Computed values

| Compound | Space group | Theory | Average volume per atom [Å³ per atom] |
|---|---|---|---|
| Al2CuSiTe6 | P1, #1 | r2SCAN+rVV10 | 31 |
| Cu3GaO3 | P-1, #2 | r2SCAN | 12 |
| FMgPSr | R-3m, #166 | r2SCAN | 21 |
| ordered Mg0.5Zn0.5Te | Pna2_1, #33 | HSE06 | 31 |